Calculated properties

the aqueous cleavage of the Si-O bond of Si(OSiH3)2F-OSiH3 (a cluster model of SiO2) by HF with acetic acid, 3 further explicit waters, etchant at 1 mol/L, its parts already together, associative path; PBE0-D3(BJ)/SMD//B3LYP-D4 (remark: this method missed its lab check); largest free energy barrier at 25 °C measured from the reactants or any preceding minimum: 52.3 kJ/mol; log10 of the reaction rate per bond in 1/s from the Eyring equation at 25 °C with the preassociated etchant complex at 1 M: 3.6
fluorinated anatase TiO₂(101), with 10.3 F per nm², reaction TiCl2* + 2 F* → Ti vacancy + TiF2Cl2(g) at a top Ti atom (originally bonded to 4 O and 2 F), lateral cell area of 1.16 nm²; rev-vdW-DF2//r2SCAN+rVV10 (remark: not checked against measurements; a state may be metastable); ΔE_des of the etch product: 2.81 eV
Ti(CH2) adsorbed on Si-terminated C54-TiSi2(111); r2SCAN+rVV10//rev-vdW-DF2 (remark: the same calculation in rev-vdW-DF2 missed its lab check); formation energy, ΔE_form, using solid Ti, CH₄ gas and H₂ gas as references: 0.36 eV
out-diffusion of oxygen at the (110) face of tungsten, 1.8 O atoms/nm², from its most stable site 2.15 to 4.3 Å deep to that on the surface; rev-vdW-DF2 + harmonic transition-state theory; base-10 logarithm of the rate constant in s⁻¹ at 200 °C: 7.0; base-10 logarithm of the rate constant in s⁻¹ at 300 °C: 8.1; base-10 logarithm of the rate constant in s⁻¹ at 400 °C: 8.8
platinum (111) surface, bare before adsorption, with 30.0 × 10¹⁴ H atoms/cm² adsorbed, lateral cell area of 0.80 nm²; r2SCAN+rVV10 (remark: a rebuilt layer, which a real surface needn't reach; r2SCAN+rVV10's magnetism here may be an artefact); mean net atomic charge (Bader) before modification, surface Pt that gains 2 added H neighbours: -0.05 e; average Bader charge on surface Pt atoms with 2 added H, after surface modification: 0.02 e; mean d(Pt–Pt) of intact back bonds, pre-modification, surface Pt receiving 2 added H: 2.784 angstrom; mean interatomic distance along intact Pt–Pt back bonds in the modified surface, for surface Pt binding 2 added H: 2.761 angstrom
fluorinated bixbyite In2O3(111), with 3.4 F per nm², reaction In* + 3 F* + HI(g) → In vacancy + InF2I(g) + HF(g) at a top In atom (originally bonded to 3 O and 3 F), 1.78 nm² cell; rev-vdW-DF2//r2SCAN+rVV10 (remark: r2SCAN+rVV10 missed its lab check on which materials etch); overall reaction energy per atom removed: 4.52 eV
reaction Ta(CH₃O)* + H* → Ta* + CH₃OH* on Si-terminated TaSi₂(101̄2); optB88-vdW//rev-vdW-DF2 (remark: the same calculation in rev-vdW-DF2 missed its lab check; the saddle is only one stage's, and another may be higher; DFT didn't follow the whole path); ETS − EIS, with the reactants adsorbed separately as the initial state: 2.30 eV
gas-phase ion-pair formation e⁻ + GeMe3(CH2Ph) → GeMe2(CH2Ph)⁺ + CH3⁻ + e⁻; B2GP-PLYP-D3(BJ)//ωB97X-D3(BJ) (remark: not checked against measurements); reaction threshold energy from thermochemistry at 0 K: 9.36 eV
amorphous Al2O3 with 7.2 OH per nm², reaction O-H* + SnCl4 → O-SnCl3* + HCl, 1.11 nm² cell; optB88-vdW//r2SCAN+rVV10 (remark: not checked against measurements; one patch of a glass that a learned potential made; other bonds change too; the slab has a lower form); reaction energy to the fully separated products, referenced to the separated reactants: -0.26 eV
Dy2O3 (Ia-3), N on O's site; r2SCAN with HSE06 band edges (remark: this method missed its lab check on levels); ZPL energy for electron capture by the 0 charge state: 3.01 eV; reorganization energy for electron capture by the q = 0 defect: 0.91 eV; mean phonon energy Eph for capture of an electron by the 0 charge state: 48 meV; Huang–Rhys factor (lower bound) for electron capture in the 0 charge state: 18.9; classical nonradiative multiphonon (NMP) barrier for electron capture in charge state 0: 1.20 eV; PL band width W(300 K) for electron capture by the 0 state: 0.58 eV
gaseous 4-MeC6H4NH2, name: 4-methylaniline; r2SCAN-D4//ωB97X-D3(BJ) (remark: this method's mean absolute error is over its lab check's limit); vertical ionisation energy (VIE): 7.47 eV
reaction FeI₂(CO)(g) + e⁻ → FeI₂⁻(g) + CO(g); r2SCAN-D4//ωB97X-D3(BJ) (remark: not checked against measurements); reaction threshold energy from thermochemistry at 0 K: -1.47 eV
an O vacancy near the interface of SiO2 on Si3N4, 0.4 Å into the amorphous SiO2 from interface 1, at a site bonded to 2 Si; HISS (remark: one site in one model; one charge is only metastable; the same calculation in HSE06 missed its lab check); E(+1/0) − EV, with EV of amorphous Si₃N₄: -0.01 eV
monoclinic ZrO2 (P21/c), As on Zr's site, charge -2, spin 1/2, about C1 symmetry, nucleus: O with 3 Zr at 2.06 to 2.17 Å, 3.34 Å from the atom with the most spin; PBEsol on HSE06 geometries (remark: this charge is never the stable one; the sign means little, as η is near 1); ¹⁷O nuclear quadrupole coupling e²Qq/h: -0.54 MHz
amorphous SiO2 with 4.1 OH per nm², reaction O-[C4H12NSi]* + HfCl4 → O-HfCl3* + [C4H12NSi]Cl at a full inhibitor layer of bis(dimethylamino)dimethylsilane (bound by SiMe2(NMe2)2 + H* → SiC4H12N* + C2H7N; 2.1 per nm²), 1.45 nm² cell; r2SCAN+rVV10 (remark: not checked against measurements; from a constrained structure, not a true saddle; one patch of a glass that a learned potential made; the slab has a lower form); TS energy relative to separated reactants: 0.27 eV; activation energy from the adsorbed state: 1.37 eV
MoP (P-6m2), neutral P vacancy, removed P referred to the pure element; r2SCAN+rVV10 on rescaled r2SCAN geometries (remark: not checked against measurements); E_form: 3.32 eV
single Re atom on suspended graphene with a hexavacancy (one C6 ring missing) whose 6 rim atoms are each saturated with one F, where the adatom comes to rest; r2SCAN+rVV10; Bader charge of Re: 0.60 e; local magnetic moment on the Re atom from Hirshfeld partitioning: 4.55 μB; M_tot: 5 μB; shortest Re–C interatomic distance: 2.06 angstrom
AlN(0001) surface with 75% of the surface Al sites terminated by OH and 25% by H₂O, band of the O-H stretch of hydrogen-bonded OH2 bonded to Al (the 2nd highest in wavenumber of 6 such; one mode per cell), lateral cell size 1.0 nm²; rev-vdW-DF2 (remark: not checked against measurements; the slab has an unscreened polarization field); infrared intensity I⊥ (per cell, field perpendicular to the surface plane): 4.8 km/mol
gaseous SiMe3(OMe), name: methoxytrimethylsilane; binary-encounter-Bethe (BEB) theory on Hartree-Fock orbitals with an ωB97M-V threshold (remark: not checked against measurements); electron-impact ionisation rate coefficient for Maxwellian electrons at kT = 2 eV: 2.3e-16 m³/s; electron-impact ionisation rate coefficient for Maxwellian electrons at kT = 3 eV: 2.2e-15 m³/s; electron-impact ionisation rate coefficient for Maxwellian electrons at kT = 5 eV: 1.7e-14 m³/s; electron-impact ionisation rate coefficient for Maxwellian electrons at kT = 10 eV: 9.9e-14 m³/s
CH₃OH on the Ni/Si-terminated NiSi(010) surface (b < a < c setting); optB88-vdW//rev-vdW-DF2 (remark: the same calculation in rev-vdW-DF2 missed its lab check on binding energies); ΔG_ads (harmonic approximation, 200 °C, 10 Pa): 0.33 eV; ΔG_ads (harmonic approximation, 300 °C, 10 Pa): 0.57 eV; ΔG_ads (harmonic approximation, 400 °C, 10 Pa): 0.80 eV
Sc₄C₃ (I4̄3d, cubic); RPBE//rev-vdW-DF2 (remark: not checked against measurements); enthalpy of formation at 298 K (harmonic approximation): -0.496 eV/atom
indium gallium oxide (amorphous, 1 In per 5 Ga), Ga atom (bonded to 5 O; 2.91 Å from the defect) at interstitial H (charge +1; as a hydroxyl; nearest metals Ga at 2.4 Å, Ga at 2.6 Å, In at 2.7 Å, Ga at 2.9 Å and Ga at 3.6 Å); LAK on r2SCAN geometries (remark: such values missed their lab check; a learned potential made the glass); ⁷¹Ga quadrupole coupling constant (C_Q): -20.1 MHz
electron-impact fragmentation of GeH₃Cl gas into the cation GeH₃⁺ and the atomic anion Cl⁻; B2GP-PLYP-D3(BJ)//ωB97X-D3(BJ) (remark: not checked against measurements); reaction threshold energy from thermochemistry at 0 K: 8.47 eV
threefold-coordinated Ga with a dangling bond, bonded to two As and one O, near the interface of Al₂O₃ on the cation-terminated In₀.₅Ga₀.₅As(001) surface, 0.5 Å into the In0.5Ga0.5As from interface 2, the lower cation-terminated (001) face of In0.5Ga0.5As against Al2O3, total charge 0, reaction: Ga• + HCl → Ga-Cl + H; r2SCAN+rVV10 (remark: one path at one site in one model; the dangling bond's spin starts on another atom; the released atom ends up bonded, not free; the products have a lower arrangement; not checked against measurements); energy change from the isolated neutral dangling bond and gaseous HCl to the final state: -1.35 eV
the reaction MoH* + H* → Mo* + H2* on Si-terminated Mo5Si3(110); RPBE//rev-vdW-DF2 (remark: this method puts whole depositions too far uphill); surface reaction energy ΔE, each adsorbate in its own cell: 0.90 eV
gaseous WOCl; PBE0-D3(BJ); static dipole moment: 1.48 D; highest occupied molecular orbital energy: -6.96 eV; computed HOMO–LUMO energy gap: 3.81 eV; zero-point vibration energy: 9.2 kJ/mol; molar entropy in the standard state at 298 K: 309 J/(mol K)
amorphous HfO₂ surface with an OH density of 6.7 nm⁻², reaction benzotriazole → C6H4N3* + H* (by N-H scission), 1.19 nm² slab cell, gas phase at 10 Pa; transition-state theory on rev-vdW-DF2//r2SCAN+rVV10 (remark: this method missed its lab check on sticking probabilities; one patch of a glass that a learned potential made; the product can fall back, so it assumes a further step that takes 1 s); lg(r_net / s⁻¹) per site, competing pathways excluded, T = 150 °C: -1.7; lg(r_net / s⁻¹) per site, competing pathways excluded, T = 250 °C: -3.2; lg(r_net / s⁻¹) per site, competing pathways excluded, T = 350 °C: -5.1; lg(r_net / s⁻¹) per site, competing pathways excluded, T = 450 °C: -6.5
second transition state in the aqueous cleavage of the Ge-Ge bond of Ge(GeH3)(OH)2-GeH3 (a cluster model of germanium) by F⁻ with NH4⁺, 3 further explicit waters, etchant at 1 mol/L, its parts already together, associative path; at this point: Ge-Ge breaks; B3LYP-D4/C-PCM; Ge–Ge distance to the leaving group: 3.447 angstrom; imaginary frequency magnitude: 66 cm⁻¹
the gas-phase abstraction WOF4 + CH3 → WOF3 + CH3F; CCSD(T)//ωB97X-D3(BJ) (remark: the same calculation in ωB97M-V missed its lab check on transition metals' reaction enthalpies; strong spin-orbit coupling is left out); enthalpy of reaction at 298 K: 84.1 kJ/mol
indium gallium oxide (amorphous, 1 In per 1 Ga), Ga atom (bonded to 4 O; 3.00 Å from the defect) at an O vacancy holding two H (charge 0; as two H on metals; the missing O was bonded to 1 In and 2 Ga; nearest metals Ga at 1.8 Å, In at 2.1 Å, Ga at 2.9 Å, Ga at 3.0 Å and Ga at 3.3 Å); LAK on r2SCAN geometries (remark: such values missed their lab check; a learned potential made the glass; includes a lasting rearrangement of the glass; the sign means little, as η is near 1); ⁷¹Ga quadrupole coupling constant (C_Q): 10.2 MHz
CdI2-type HfS₂, Si_Hf; r2SCAN+rVV10; r_min(Si–S), charge state q = -2: 2.38 angstrom; Si off-site displacement, q = -2: 0.01 angstrom
[MoF₃(OH)₃]²⁻ in aqueous solution, octahedral, spin multiplicity 3; B3LYP-D4/C-PCM with no outer waters (remark: a species may have a lower form); harmonic wavenumber of the highest-frequency mode: 3792 cm⁻¹